Calculated properties

[LAK on r²SCAN geometries] amorphous In-Ga-Zn-O (In:Ga:Zn = 2:3:1), Ga atom (bonded to 4 O; 1.71 Å from the defect) at an O vacancy holding one H (charge +1; as H on metal; the missing O was bonded to 2 Ga and 1 Zn; nearest metals Ga at 1.7 Å, Ga at 1.7 Å, Zn at 2.6 Å, Ga at 3.5 Å and Zn at 3.5 Å) (remark: such values missed their lab check; a learned potential made the glass; includes a lasting rearrangement of the glass): quadrupole coupling C_Q of ⁷¹Ga = 11.2 MHz
[r²SCAN] amorphous In-Ga-Zn oxide (In:Ga:Zn = 1:4:1), Ga atom (bonded to 4 O at 1.79 to 1.87 Å), defect-free, quenched sample 4 (remark: such values missed their lab check; a learned potential made the glass): quadrupole coupling C_Q of ⁷¹Ga = -17.9 MHz, field-gradient asymmetry η = 0.56
[HSE06 on r²SCAN geometries] amorphous gallium zinc oxide with an atomic Ga:Zn ratio of 5:1, Ga atom (bonded to 4 O; 2.21 Å from the defect) at an O vacancy with one H 2.0 Å away (charge -1; as H on metal; the missing O was bonded to 3 Ga; the metals nearest to the vacant site are Ga at 1.2 Å, Ga at 1.5 Å, Ga at 2.9 Å, Ga at 3.3 Å and Ga at 3.5 Å) (remark: such values missed their lab check; a learned potential made the glass; metals trap two of the electrons; includes a lasting rearrangement of the glass): quadrupole coupling C_Q of ⁷¹Ga = -16.5 MHz
[r²SCAN] amorphous In-Ga oxide (In:Ga = 1:5), Ga atom (bonded to 4 O at 1.81 to 1.90 Å) (the higher in coupling of 2 such), defect-free, quenched sample 3 (remark: such values missed their lab check; a learned potential made the glass; the sign means little, as η is near 1): quadrupole coupling C_Q of ⁷¹Ga = -17.1 MHz, field-gradient asymmetry η = 0.97
[r²SCAN] low-density non-crystalline InGaZnO4 (mass density 5.24 g/cm³), Ga atom (bonded to 5 O; to 4 O without the defect; 3.96 Å from the defect) at an O vacancy holding two H (charge 0; as two H on metals; the missing O was bonded to 1 In, 1 Ga and 1 Zn; nearest metals Ga at 1.7 Å, Zn at 2.0 Å, In at 2.6 Å, Zn at 3.0 Å and In at 3.6 Å) (remark: such values missed their lab check; a learned potential made the glass; includes a lasting rearrangement of the glass; the sign means little, as η is near 1): quadrupole coupling C_Q of ⁷¹Ga = -22.8 MHz, field-gradient asymmetry η = 0.98
[LAK on r²SCAN geometries] amorphous indium gallium oxide with an atomic In:Ga ratio of 2:1, Ga atom (bonded to 4 O; 2.70 Å from the defect) at interstitial H (charge +1; as a hydroxyl; nearest metals In at 2.3 Å, Ga at 2.4 Å, Ga at 2.7 Å, In at 3.0 Å and In at 3.2 Å) (remark: such values missed their lab check; a learned potential made the glass): quadrupole coupling C_Q of ⁷¹Ga = -19.3 MHz
[HSE06 on r²SCAN geometries] amorphous Ga-Zn oxide (Ga:Zn = 1:1), Ga atom (neighbours O at 1.82, 1.85 and 1.86 Å; H at 1.65 Å; nearest metal Zn at 3.03 Å; 1.65 Å from the defect) at an O vacancy holding one H (charge +1; as H on metal; the missing O was bonded to 2 Ga and 1 Zn; nearest metals Zn at 1.9 Å, Ga at 2.0 Å, Ga at 3.1 Å, Zn at 3.3 Å and Zn at 3.5 Å) (remark: such values missed their lab check; a learned potential made the glass): quadrupole coupling C_Q of ⁷¹Ga = -9.8 MHz, field-gradient asymmetry η = 0.27
[LAK on r²SCAN geometries] amorphous In-Ga-Zn-O (In:Ga:Zn = 5:1:6), Ga atom (bonded to 5 O; to 4 O without the defect; 3.87 Å from the defect) at interstitial H (charge -1; as H on metal; nearest metals Zn at 1.6 Å, In at 2.0 Å, Zn at 2.4 Å, Zn at 2.6 Å and Zn at 3.2 Å) (remark: such values missed their lab check; a learned potential made the glass; usually not the lowest form at this charge; includes a lasting rearrangement of the glass): quadrupole coupling C_Q of ⁷¹Ga = -15.8 MHz
[LAK on r²SCAN geometries] Ga2O3 in the amorphous state, Ga atom (bonded to 4 O; 3.24 Å from the defect) at an O vacancy holding one H (charge +1; as H on metal; the missing O was bonded to 3 Ga; nearest metals Ga at 1.9 Å, Ga at 2.2 Å, Ga at 2.2 Å, Ga at 3.2 Å and Ga at 3.4 Å) (remark: such values missed their lab check; a learned potential made the glass; the sign means little, as η is near 1): quadrupole coupling C_Q of ⁷¹Ga = -3.8 MHz
[LAK on r²SCAN geometries] amorphous In-Ga oxide (In:Ga = 1:2), Ga atom (bonded to 4 O; 3.34 Å from the defect) at an O vacancy holding one H (charge -1; as H on metal; the missing O was bonded to 1 In and 3 Ga; nearest metals Ga at 1.4 Å, Ga at 2.0 Å, Ga at 2.3 Å, In at 3.1 Å and Ga at 3.3 Å) (remark: such values missed their lab check; a learned potential made the glass; metals trap two of the electrons, and in HSE06 such forms are almost never as stable as charge +1): quadrupole coupling C_Q of ⁷¹Ga = 21.0 MHz
[HSE06 on r²SCAN geometries] amorphous Ga-Zn oxide (Ga:Zn = 1:2), Ga atom (bonded to 4 O; 2.66 Å from the defect) at interstitial H (charge -1; as a hydroxyl; nearest metals Ga at 2.5 Å, Zn at 2.6 Å, Ga at 2.7 Å, Zn at 2.7 Å and Zn at 2.7 Å) (remark: such values missed their lab check; a learned potential made the glass; metals trap two of the electrons, and in HSE06 such forms are almost never as stable as charge +1; the sign means little, as η is near 1): quadrupole coupling C_Q of ⁷¹Ga = 13.8 MHz
[r²SCAN] amorphous gallium zinc oxide with an atomic Ga:Zn ratio of 2:1, Ga atom (bonded to 4 O at 1.83 to 1.89 Å) (the higher in coupling of 2 such), defect-free, melt-quenched sample 6 (remark: such values missed their lab check; a learned potential made the glass): quadrupole coupling C_Q of ⁷¹Ga = 12.0 MHz, field-gradient asymmetry η = 0.89
[LAK on r²SCAN geometries] amorphous In-Ga-Zn-O (In:Ga:Zn = 1:3:2), Ga atom (bonded to 4 O; 3.30 Å from the defect) at an O vacancy with one H 3.8 Å away (charge -1; as H on metal; the missing O was bonded to 3 Ga; the metals nearest to the vacant site are Ga at 1.4 Å, In at 2.1 Å, Zn at 2.4 Å, Ga at 3.3 Å and Ga at 3.4 Å) (remark: such values missed their lab check; a learned potential made the glass; metals trap two of the electrons, and in HSE06 such forms are almost never as stable as charge +1): quadrupole coupling C_Q of ⁷¹Ga = -13.5 MHz
[LAK on r²SCAN geometries] amorphous In-Ga-Zn-O (In:Ga:Zn = 3:2:1), Ga atom (bonded to 4 O; 3.09 Å from the defect) at an O vacancy holding two H (charge 0; as two H on metals; the missing O was bonded to 1 In, 1 Ga and 1 Zn; nearest metals Ga at 1.8 Å, Zn at 1.9 Å, In at 2.2 Å, Ga at 3.2 Å and Ga at 3.5 Å) (remark: such values missed their lab check; a learned potential made the glass): quadrupole coupling C_Q of ⁷¹Ga = -18.0 MHz
[LAK on r²SCAN geometries] amorphous In-Ga-Zn-O (In:Ga:Zn = 3:1:2), Ga atom (bonded to 5 O; 3.64 Å from the defect) at an O vacancy holding two H (charge 0; as two H on metals; the missing O was bonded to 1 In and 2 Zn; nearest metals Zn at 2.0 Å, In at 2.0 Å, Zn at 2.3 Å, In at 3.2 Å and Ga at 3.5 Å) (remark: such values missed their lab check; a learned potential made the glass): quadrupole coupling C_Q of ⁷¹Ga = 5.4 MHz
[HSE06 on r²SCAN geometries] amorphous In-Ga-Zn-O (In:Ga:Zn = 1:2:1), Ga atom (bonded to 4 O; 2.60 Å from the defect) at an O vacancy with one H 3.3 Å away (charge -1; as H on metal; the missing O was bonded to 2 Ga and 1 Zn; the metals nearest to the vacant site are In at 1.5 Å, Ga at 1.8 Å, Zn at 2.1 Å, In at 3.2 Å and Ga at 3.3 Å) (remark: such values missed their lab check; a learned potential made the glass; metals trap two of the electrons, and in HSE06 such forms are almost never as stable as charge +1; the sign means little, as η is near 1): quadrupole coupling C_Q of ⁷¹Ga = 12.9 MHz
[r²SCAN] amorphous indium gallium oxide with an atomic In:Ga ratio of 1:1, Ga atom (bonded to 6 O; 3.08 Å from the defect) at interstitial H (charge -1; as a hydroxyl; nearest metals Ga at 2.5 Å, In at 2.5 Å, In at 2.7 Å, In at 2.7 Å and In at 2.8 Å) (remark: such values missed their lab check; a learned potential made the glass; it may ionize in a larger cell; metals trap two of the electrons, and in HSE06 such forms are almost never as stable as charge +1; includes a lasting rearrangement of the glass): quadrupole coupling C_Q of ⁷¹Ga = -12.6 MHz, field-gradient asymmetry η = 0.43